| compound | system | theory | remark | n$_{s}$(defect) − n$_{s}$(no defect) within the same atom's sphere |
|---|---|---|---|---|
| amorphous InGaZnO$_{4}$ with a low mass density of 4.75 g cm⁻³ | In atom (with a share of the trapped electrons; neighbours O at 2.14, 2.14 and 2.18 Å; nearest metal In at 2.96 Å; 1.87 Å from the defect) at an O vacancy (charge 0; the missing O was bonded to 3 In; nearest metals In at 1.9 Å, In at 2.0 Å, In at 3.0 Å, Zn at 3.3 Å and In at 3.6 Å) | DFT (r2SCAN) | a learned potential made the glass | 0.13 |